Task: estimate the r²SCAN result for MgHf2Zr (P4mm).
Answer: length of lattice vector a 3.128 Å, length of lattice vector c 9.240 Å, density 8.677 g/cm^3, ⟨dNN⟩ 3.109 Å and minimum atomic pair distance r_min 3.090 Å

Q: What does r²SCAN give for disodium calcium diphosphate (Na2CaP2O7) (P-1)?
A: The calculated largest energy gap near the Fermi level is 5.762 eV and the calculated HOMO-LUMO gap is 5.762 eV.